Relaxed structures from a DFT study of the aqueous equilibrium [Al(C3H2O4)2(H2O)2]⁻ + C3H2O4²⁻ ⇌ [Al(C3H2O4)3]³⁻ + 2 H2O; ligand, in any protonation state: malonate

They can include metastable forms and fragments. Learned potentials proposed many of the starting structures.

A dissolved species (1 Al, 9 C, 6 H and 12 O atoms, charge -3, singlet), relaxed in B3LYP-D4 in a continuum of water:
28
pbc="F F F"
Al 0.305 -0.007 -0.14
O 0.054 -0.026 1.74
C -0.988 -0.34 2.425
O -1.001 -0.339 3.666
C -2.261 -0.693 1.665
C -2.079 -1.547 0.417
O -1.063 -1.309 -0.333
O -2.92 -2.42 0.151
H -2.696 0.264 1.325
H -2.984 -1.164 2.341
O 1.561 -1.422 -0.052
C 2.738 -1.461 0.463
O 3.455 -2.473 0.421
C 3.245 -0.219 1.185
C 2.883 1.12 0.554
O 1.705 1.254 0.058
O 3.716 2.04 0.566
H 4.328 -0.285 1.33
H 2.773 -0.228 2.184
O 0.534 0.016 -2.023
C -0.268 0.43 -2.939
O 0.024 0.412 -4.145
C -1.643 0.93 -2.512
C -1.679 1.78 -1.248
O -0.909 1.445 -0.275
O -2.459 2.744 -1.185
H -2.122 1.466 -3.338
H -2.248 0.032 -2.298

A dissolved species (1 Al, 9 C, 8 H and 13 O atoms, charge -3, singlet), relaxed in B3LYP-D4 in a continuum of water:
31
pbc="F F F"
Al -0.212 0.105 0.414
O -0.825 -0.205 2.185
C -0.352 -0.971 3.103
O -0.897 -1.106 4.21
C 0.952 -1.707 2.82
C 1.124 -2.256 1.41
O 0.709 -1.539 0.427
O 1.681 -3.353 1.25
H 1.098 -2.506 3.555
H 1.761 -0.968 2.964
O -2.432 -0.863 -2.62
C -1.523 -1.251 -3.426
O -1.705 -1.456 -4.645
C -0.113 -1.457 -2.841
C 0.517 -0.104 -2.519
O 0.32 0.411 -1.36
O 1.168 0.482 -3.402
H -0.191 -2.057 -1.925
H 0.512 -1.976 -3.576
O 1.334 0.987 1.06
C 1.659 2.23 1.027
O 2.692 2.667 1.559
C 0.749 3.188 0.269
C -0.749 2.95 0.409
O -1.171 1.735 0.425
O -1.514 3.926 0.472
H 0.99 4.223 0.533
H 0.983 3.052 -0.802
O -1.836 -0.792 -0.162
H -2.095 -0.797 -1.162
H -2.634 -0.593 0.349

A dissolved species (1 Al, 9 C, 6 H and 12 O atoms, charge -3, singlet), relaxed in B3LYP-D4 in a continuum of water:
28
pbc="F F F"
Al 0.08 0.211 -0.182
O -0.844 0.493 1.448
C -2.031 0.935 1.669
O -2.484 1.099 2.813
C -2.92 1.229 0.467
C -2.236 1.865 -0.737
O -1.059 1.455 -1.05
O -2.842 2.728 -1.392
H -3.778 1.836 0.775
H -3.307 0.253 0.123
O 0.973 -0.043 -1.836
C 1.049 -1.079 -2.592
O 1.666 -1.08 -3.669
C 0.381 -2.364 -2.118
C -0.954 -2.209 -1.402
O -1.089 -1.226 -0.585
O -1.852 -3.042 -1.602
H 0.28 -3.064 -2.955
H 1.073 -2.819 -1.386
O 1.248 -0.996 0.695
C 2.176 -0.784 1.559
O 2.91 -1.687 1.99
C 2.342 0.632 2.093
C 2.187 1.757 1.076
O 1.272 1.64 0.181
O 2.92 2.755 1.161
H 3.3 0.728 2.615
H 1.54 0.778 2.839

A dissolved species (1 Al, 9 C, 8 H and 13 O atoms, charge -3, singlet), relaxed in B3LYP-D4 in a continuum of water:
31
pbc="F F F"
Al -0.328 -0.265 0.74
O -0.686 0.002 2.571
C -0.168 -0.561 3.607
O -0.544 -0.313 4.762
C 0.978 -1.54 3.388
C 0.852 -2.465 2.184
O 0.381 -1.971 1.091
O 1.228 -3.642 2.278
H 1.15 -2.127 4.296
H 1.88 -0.926 3.211
O -1.089 1.475 -3.519
C -0.168 0.71 -3.912
O 0.789 1.04 -4.661
C -0.238 -0.772 -3.471
C -0.839 -0.907 -2.093
O -0.067 -0.603 -1.116
O -2.03 -1.272 -1.948
H -0.86 -1.304 -4.205
H 0.772 -1.204 -3.481
O 1.378 0.516 0.853
C 1.813 1.627 0.368
O 2.965 2.038 0.571
C 0.878 2.436 -0.52
C -0.588 2.479 -0.109
O -1.115 1.408 0.374
O -1.234 3.524 -0.277
H 1.262 3.455 -0.638
H 0.902 1.956 -1.515
O -2.124 -1.068 0.602
H -2.301 -1.202 -0.387
H -2.846 -0.524 0.955

A dissolved species with 12 outer waters (1 Al, 9 C, 30 H and 24 O atoms, charge -3, singlet), relaxed in B3LYP-D4 in a continuum of water:
64
pbc="F F F"
Al 0.527 -0.109 -0.152
O 0.208 -0.119 1.712
C -0.763 -0.615 2.374
O -0.83 -0.527 3.618
C -1.891 -1.304 1.624
C -1.481 -2.1 0.398
O -0.519 -1.674 -0.324
O -2.112 -3.139 0.108
H -2.558 -0.502 1.262
H -2.474 -1.931 2.306
O 2.061 -1.203 0.037
C 3.195 -0.93 0.583
O 4.175 -1.688 0.519
C 3.309 0.372 1.361
C 2.708 1.592 0.682
O 1.597 1.445 0.049
O 3.296 2.681 0.778
H 4.355 0.567 1.619
H 2.746 0.232 2.299
O 0.824 -0.102 -2.013
C -0.011 0.065 -2.971
O 0.33 0.027 -4.167
C -1.478 0.282 -2.631
C -1.75 1.13 -1.4
O -0.979 1.008 -0.39
O -2.727 1.909 -1.396
H -2.008 0.689 -3.499
H -1.9 -0.717 -2.421
O -2.855 -1.675 5.087
H -2.669 -1.415 6.001
H -2.134 -1.261 4.557
O -4.177 -4.123 1.649
H -3.441 -3.762 1.099
H -4.558 -4.833 1.112
O 0.646 3.638 -1.455
H 1.318 4.298 -1.173
H 0.93 2.826 -0.981
O 1.691 -3.86 -1.009
H 0.807 -3.984 -1.419
H 1.696 -2.948 -0.651
O -4.446 2.176 -3.52
H -5.121 2.794 -3.204
H -3.823 2.076 -2.761
O -1.662 4.144 -0.031
H -0.826 4.052 -0.552
H -2.212 3.414 -0.387
O 4.352 -3.391 -1.712
H 3.422 -3.701 -1.698
H 4.369 -2.79 -0.935
O 1.248 0.889 4.776
H 0.502 0.395 4.361
H 0.891 1.212 5.616
O -0.874 -4.269 -2.078
H -1.385 -3.905 -1.312
H -1.106 -5.209 -2.114
O -0.702 3.149 2.377
H -0.835 3.843 3.037
H -1.07 3.525 1.541
O 2.99 -0.636 -4.521
H 3.118 -0.653 -5.48
H 2.04 -0.392 -4.399
O 2.717 5.111 -0.312
H 2.394 5.683 0.401
H 2.912 4.244 0.125
